Calculations on Cd₃Cl₄HgTl₄ [I4̄2m, No. 121] (under biaxial strain of +2.4% in the (001) plane) with GGA-PBEsol yield a calculated E_g of 0.0 eV.